Computed values

Ga-Zn-O in the amorphous phase (Ga:Zn at. ratio 5:1), O atom (of a hydroxyl; neighbours Ga at 1.89 Å (which has 4 O), Ga at 1.89 Å (4 O); H at 0.973 Å; 0.97 Å from the defect) at interstitial H (charge +1; as a hydroxyl; nearest metals Ga at 2.4 Å, Ga at 2.4 Å, Ga at 2.8 Å, Ga at 3.0 Å and Ga at 3.1 Å) / HSE06 on r²SCAN geometries (remark: such values missed their lab check; a learned potential made the glass) / C_Q(¹⁷O) 8.09 MHz / EFG asymmetry parameter η 0.56
amorphous In-Zn oxide (In:Zn = 1:1), In atom (neighbours O at 2.16, 2.21, 2.23, 2.25 and 2.32 Å; H at 1.80 Å; nearest metal Zn at 2.98 Å; 1.8 Å from the defect) at interstitial H (charge -1; as H on metal; nearest metals In at 1.8 Å, In at 2.7 Å, Zn at 2.9 Å, In at 2.9 Å and Zn at 3.5 Å) / LAK ΔSCF on r²SCAN geometries (remark: not checked against measurements; a learned potential made the glass; the structure isn't a minimum in HSE06; usually not the lowest form at this charge; without the cell's charged background, about 0.2 eV higher per unit of positive charge) / core-electron binding energy shift ΔCEBE of In 3d from the In mean in the defect-free film -0.37 eV
clean (100) surface of TiN, surface Ti atom (bonded to 5 N, and to I of the adsorbate; level with the adsorbate-free surface's top heavy atom) beside reacted HI (split into I (on Ti) and H (on Ti)), surface coverage 0.86 nm⁻² / PBEsol ΔSCF on r²SCAN+rVV10 geometries (remark: its lab check passed, but had no case like this; its calibration, in a metal, may not carry over; other products may be lower) / EB(Ti 2p3/2) (EF = 0, calibrated to one experimental line) 455.03 eV
regular O atom (as a self-trapping site) near the interface of amorphous Al2O3 on amorphous InGaZn4O7, 5.6 Å into the amorphous InGaZn4O7 from interface 1, at a site bonded to 1 In + 2 Zn, Fermi level at the VBM of amorphous InGaZn4O7 / HSE06 hybrid DFT (remark: one site in one model; not checked against measurements) / E_f(+1) vs. as-built neutral site -0.18 eV / E_f(0) vs. as-built neutral site 0.00 eV
the reaction Ti(N(CH3)2)2Cl2* + H* → Ti(N(CH3)2)2Cl* + HCl* on Al-terminated γ-TiAl(110) precovered with 6.6 H per nm², 1.37 nm² cell / harmonic transition-state theory on rev-vdW-DF2 (remark: this method missed its lab check on clean surfaces' barriers; the layer rearranges into a lower form than its reference; the layer has a lower arrangement that the search missed; only an estimate, as no saddle converged; may be too fast, as any rise to the separated fragments isn't counted) / log10 of the forward rate constant in s⁻¹ at 200 °C, per site at unit coverages -7.8 / log10 of the forward rate constant in s⁻¹ at 300 °C, per site at unit coverages -4.1 / log10 of the forward rate constant in s⁻¹ at 400 °C, per site at unit coverages -1.4
single manganese adatom at the B-type step edge, with its triangular microfacet, on rhenium (0001) / r²SCAN+rVV10 (remark: this method missed its lab check on metal adatoms) / adsorption energy at the step foot, relative to the free atom (negative = bound) -3.783 eV
In-Ga-Zn oxide (amorphous, 10:1:1 metal atomic ratio), In atom (bonded to 4 O; to 5 O without the defect; 2.61 Å from the defect) at an O vacancy (charge 0; the missing O was bonded to 2 In and 1 Ga; nearest metals In at 1.7 Å, Ga at 1.8 Å, In at 2.6 Å, Zn at 3.7 Å and Ga at 3.8 Å) / r2SCAN meta-GGA (remark: such values missed their lab check, which had only other elements; a learned potential made the glass) / C_Q (e²qQ/h) of ¹¹⁵In -310 MHz / EFG asymmetry parameter η 0.76
ruthenium monosilicide (No. 221), vanadium at the Ru position, Δμi ≤ 0 and vacancy E_f ≥ 0 as the only bounds on the rich limits, no limits from other compounds / PBEsol on r²SCAN geometries (remark: not checked against measurements; the lone guest isn't fully relaxed) / solution energy of V under Ru-rich conditions, relative to bulk V 0.46 eV / solution energy of V under Si-rich conditions, relative to bulk V -0.46 eV
boron substituted for carbon near the interface of SiO2 with the (11-20) face of 4H-SiC, interface 1, depth 2.2 Å on the 4H-SiC side / TASK (remark: one site in one model; one charge is only metastable; includes a wider rearrangement of the stack; the same calculation in HSE06 missed its lab check) / +3/+2 trap level above the valence band edge of 4H-SiC -0.23 eV / +2/+1 trap level above the valence band edge of 4H-SiC -0.31 eV
elemental silicon, O-Pt pair (O(i)–Pt(Si)), N↑ − N↓ equivalent to 0 μB at q = 0 and 1 μB at q = -1 / DD-r²SCAN (remark: such values missed their lab check) / structural relaxation energy of the q = 0 state from the atomic positions of the q = -1 state 0.11 eV / Huang–Rhys S of the final charge state 0 after a vertical transition at the geometry of charge state -1 5.6 / effective harmonic phonon energy of the q = 0 potential energy curve in the 0/-1 configuration coordinate diagram 20 meV / structural relaxation energy of the q = -1 state from the atomic positions of the q = 0 state 0.11 eV / Huang–Rhys S of the final charge state -1 after a vertical transition at the geometry of charge state 0 5.5 / effective harmonic phonon energy of the q = -1 potential energy curve in the 0/-1 configuration coordinate diagram 20 meV
α-quartz SiO2(10-10) with 7.6 vicinal silanols per nm², after replacing 0.8 OH per nm² by F, reaction OH(surface) + HF(g) → F(surface) + H2O(g), A = 1.31 nm² per surface cell / r²SCAN+rVV10 (remark: not checked against measurements) / average reaction energy from zero to this coverage -0.18 eV
the gas-phase dissociative ionization e⁻ + SiMe3(CH2tBu) → SiMe2(CH2tBu) + CH3⁺ + 2 e⁻ / CCSD(T)//ωB97X-D3(BJ) (remark: not checked against measurements) / thermochemical reaction threshold ΔE(0 K) 13.69 eV
amorphous In-Ga-Zn oxide (In:Ga:Zn = 5:1:6), Zn atom (bonded to 4 O; 3.83 Å from the defect) at interstitial H (charge +1; as a hydroxyl; nearest metals Zn at 2.4 Å, Ga at 2.6 Å, Zn at 2.6 Å, Zn at 2.7 Å and In at 2.8 Å) / r2SCAN meta-GGA (remark: not checked against measurements; a learned potential made the glass; without the cell's charged background, about 0.2 eV higher per unit of positive charge; with the core hole its sign may differ) / initial-state contribution to the Zn 1s binding energy shift from the average over Zn atoms in the defect-free film -0.25 eV / defect-induced initial-state shift in the Zn 1s binding energy of the same atom -0.01 eV
(Na, Ga)-codoped w-ZnO with Na on 8.33% and Ga on 8.33% of cation sites, cell relaxed to zero stress, single Zn40Na4Ga4O48 SQS, all units switched together via the layered hexagonal phase / HSE06 on r²SCAN+rVV10 geometries / computed bandgap energy (at the transition state) 2.50 eV
anion-doped polar o-HfO2 with 3.12% of the anion sites occupied by N and 1.56% of the O sites vacant as charge compensation, in-plane lattice fixed to that of the (001)-oriented polar phase under 0% biaxial strain, own lowest-energy orientation, Hf32O61N2 supercell / DFT (PBEsol) (remark: not checked against measurements) / ΔE relative to the polar Pca2_1 film 0.0 meV per formula unit
In-Ga-Zn oxide (amorphous, 2:1:2 metal atomic ratio), O atom (neighbours In at 2.08 Å (which has 4 O), Ga at 2.10 Å (4 O), Ga at 2.15 Å (5 O), In at 2.24 Å (6 O); 2.33 Å from the defect) at an O vacancy with one H 3.6 Å away (charge 0; as H on metal; the missing O was bonded to 1 In, 1 Ga and 1 Zn; the metals nearest to the vacant site are In at 1.9 Å, In at 2.0 Å, In at 2.1 Å, In at 3.3 Å and In at 3.8 Å) / r2SCAN meta-GGA (remark: not checked against measurements; a learned potential made the glass; this form is never the stable one in HSE06) / isotropic ¹⁷O hyperfine constant a_iso -29.2 MHz / smallest-magnitude principal value of the ¹⁷O hyperfine tensor -16.8 MHz / principal ¹⁷O hyperfine coupling constant of intermediate magnitude -16.9 MHz / ¹⁷O hyperfine principal value (largest in magnitude) -53.8 MHz
Al(C2H5)3Cl + RuCl(CO)3 → Al(C2H5)2Cl + Ru(C2H5)Cl(CO)3 reaction with all species adsorbed on Al/Ru-terminated RuAl(110) / rev-vdW-DF2 (remark: this method puts whole depositions too far uphill; a bond is so stretched that an adsorbate may be little more than its pieces; a ligand is bound by another atom than usual) / surface reaction energy ΔE, each adsorbate in its own cell -1.08 eV
Al2SiO5 on GaN(0001), N atom (bonded to 4 Ga at 1.92 to 2.00 Å; 2.0 Å from the defect's centre; 1.5 Å into the GaN from the interface at the Ga face (0001) of GaN) at a Ga dangling bond (backed by three N) (charge 0; spin moment 1 μB; 0.8 Å into the GaN from the interface at the Ga face (0001) of GaN) in a stack / r²SCAN ΔSCF on HSE06 geometries (remark: atoms' shifts narrowly missed their lab check; one small model of the interface; the mean of any spin-split line) / N 1s core-level shift relative to the mean binding energy inside defect-free GaN 0.00 eV
β-Si3N4(0001) with 6.0 NH2 and 6.0 NH per nm², band of the antisymmetric deformation of CH3 bonded to N (mixed with the antisymmetric deformation of CH3 bonded to C; scissor of CH2 bonded to C and N; 5 modes per cell) at the reacting site before the step N-Hf(NH2)(NEtMe)2* + NH3 → N-Hf(NH2)2(NEtMe)* + HNEtMe (earlier: Hf(NEtMe)4 binds at N-H and loses NEtMe as HNEtMe, then NH3 replaces the grafted group's NEtMe with NH2, releasing HNEtMe), 1.5 nm² cell / r²SCAN+rVV10 (remark: such values missed their lab check in r2SCAN+rVV10) / intensity-weighted centroid of the harmonic frequencies 1482 cm⁻¹ / harmonic frequency with H replaced by D 1066 cm⁻¹
Ba,Ta-codoped polar orthorhombic ZrO2 (Pca2₁) with 3.12% Ba and 6.25% Ta on the cation sites, unstressed, one Zr29Ta2BaO64 SQS, uniform polarization inversion, polar → tetragonal → reversed polar / r²SCAN+rVV10 (remark: this method missed its lab check; real films switch at far lower fields) / theoretical intrinsic coercivity from the steepest slope of the polarization-reversal path, forward 12.1 MV/cm / theoretical intrinsic coercivity from the steepest slope of the polarization-reversal path, backward 9.0 MV/cm
single Mo adatom on the Cu(111) surface alloy with 25 at.% Mn in the outermost layer / transition-state theory on PBEsol (remark: not checked against measurements; a lower route may have been missed; functionals disagree on its spin; the added element's arrangement is assumed) / single-path hopping rate in the most favourable direction at 25 °C 2.5e-08 s⁻¹ / single-path hopping rate in the most favourable direction at 100 °C 0.00028 s⁻¹ / single-path hopping rate in the most favourable direction at 250 °C 12 s⁻¹ / single-path hopping rate in the most favourable direction at 400 °C 4400 s⁻¹
regular O atom near the interface of amorphous SiO2 on rutile SnO2(101), 1.9 Å into the amorphous SiO2 from interface 1, total charge +1, reaction: O-H → H on another O, sought towards the channel's middle / HISS (remark: one path at one site in one model; not checked against measurements) / reaction energy (negative = exothermic) 0.81 eV
amorphous In-Ga-Zn oxide (In:Ga:Zn = 3:2:1), O atom (bonded to 2 In and 2 Ga; 3.85 Å from the defect) at an O vacancy holding two H (charge 0; as two H on metals; the missing O was bonded to 3 In and 1 Ga; nearest metals In at 2.1 Å, Ga at 2.2 Å, In at 2.4 Å, In at 2.4 Å and Ga at 3.7 Å) / r2SCAN meta-GGA (remark: not checked against measurements; a learned potential made the glass; with the core hole its sign may differ) / initial-state contribution to the O 1s binding energy shift from the average over O atoms in the defect-free film 0.26 eV / defect-induced initial-state shift in the O 1s binding energy of the same atom 0.14 eV
N vacancy with added OH near the interface of Al2O3 on GaN(0001), distance from interface 1 1.5 Å, within GaN, (0001) Ga-face in contact with Al2O3 / HSE06 hybrid DFT (remark: one site in one model; the defect moves or rebonds away from this site; includes a wider rearrangement of the stack; the passivant doesn't stay bonded at the defect; not checked against measurements) / OH binding energy (positive = bound) vs. the free radical, charge state +2 before and after 4.05 eV / OH binding energy vs. the free radical, positive when bound, EF at GaN mid-gap 3.37 eV / binding energy (bound if positive) w.r.t. the free OH radical, n-type limit with EF at the CBM of GaN 3.99 eV
In-Zn-O in the amorphous phase (In:Zn at. ratio 1:2), 24 In atoms, melt-quench model no. 4, without defects / r2SCAN meta-GGA (remark: such values missed their lab check, which had only other elements; a learned potential made the glass) / ¹¹⁵In C_Q magnitude averaged over all sites 182 MHz / mean abs(C_Q) of ¹¹⁵In (14 sites, In–O CN = 5) 171 MHz / mean abs(C_Q) of ¹¹⁵In (10 sites, In–O CN = 6) 197 MHz
H_i point defect near the interface of a-Al2O3 on a-SiO2, within amorphous Al2O3, 3.0 Å off interface 1, attached to 1 O in charge state q = +1, to 2 Al in charge state q = -1 / HSE06 hybrid DFT (remark: one site in one model; a metastable level; includes a wider rearrangement of the stack; the H stays a proton, with its electrons on the stack's own atoms; its depth differs with its charge; this method missed its lab check; includes rebonding) / vertical trap level ET − EV(a-Al2O3) for charge 0 → +1 1.32 eV / relaxation energy after the vertical transition from charge 0 to +1 3.39 eV / configuration-coordinate difference ΔQ between the +1 and 0 charge states 18.9 amu^½ Å
In-Ga-O in the amorphous phase (In:Ga at. ratio 2:1), O atom (neighbours Ga at 1.91 Å (which has 4 O), In at 2.12 Å (5 O), In at 2.21 Å (5 O), In at 2.31 Å (6 O); 2.32 Å from the defect) at an O vacancy (charge 0; the missing O was bonded to 4 In; nearest metals In at 1.7 Å, In at 1.9 Å, In at 2.3 Å, In at 2.4 Å and Ga at 3.5 Å) / r2SCAN meta-GGA (remark: not checked against measurements; a learned potential made the glass; it may ionize in a larger cell; with the core hole its sign may differ) / initial-state contribution to the O 1s binding energy shift from the average over O atoms in the defect-free film 0.23 eV / defect-induced initial-state shift in the O 1s binding energy of the same atom 0.60 eV
Rh (Fm-3m), step along [001] on the (110) surface, unreconstructed, one layer high / DFT (PBEsol) (remark: the same calculation in r2SCAN+rVV10 missed its lab check; not converged with the slab's thickness or the k-mesh) / step formation energy β per unit length extrapolated to infinite terrace width from 4.0–14.7 Å wide terraces 75.4 meV/Å
amorphous In-Ga-Zn oxide (In:Ga:Zn = 1:2:1), Zn atom (bonded to 4 O; 3.59 Å from the defect) at an O vacancy (charge +2; the missing O was bonded to 2 Ga and 1 Zn; nearest metals Ga at 2.5 Å, Zn at 2.7 Å, Ga at 2.7 Å, Ga at 2.9 Å and Ga at 3.1 Å) / r2SCAN meta-GGA (remark: not checked against measurements; a learned potential made the glass; without the cell's charged background, about 0.2 eV higher per unit of positive charge; with the core hole its sign may differ) / initial-state contribution to the Zn 1s binding energy shift from the average over Zn atoms in the defect-free film 0.04 eV / defect-induced initial-state shift in the Zn 1s binding energy of the same atom 0.08 eV
wurtzite BeO (P63mc), interstitial Ge, in the lowest form on its migration path / DFT (PBEsol) (remark: a rival form or path lies close; not checked against measurements) / relaxation volume of the defect with charge 0 24.7 Å^3
In-Ga-O in the amorphous phase (In:Ga at. ratio 3:1), In atom (with a share of the trapped electrons; neighbours O at 2.12, 2.18, 2.18, 2.30 and 2.45 Å; nearest metal Ga at 3.12 Å; 2.07 Å from the defect) at an O vacancy (charge 0; the missing O was bonded to 2 In and 1 Ga; nearest metals In at 1.9 Å, In at 2.1 Å, Ga at 2.1 Å, In at 3.4 Å and In at 3.5 Å) / r²SCAN ΔSCF (remark: not checked against measurements; a learned potential made the glass; it may ionize in a larger cell) / core-electron binding energy shift ΔCEBE of In 3d from the In mean in the defect-free film -0.26 eV
H_i point defect near the interface of a-La2O3 on a-HfO2, 0.7 Å from interface 1 in a-La2O3, bonded to 1 O for q = +1 and to 1 Hf + 2 La for q = -1 / HSE06 hybrid DFT (remark: one site in one model; this method missed its lab check) / isotropic 17O hyperfine parameter at the most spin-polarized atom in charge state 0 -106.8 MHz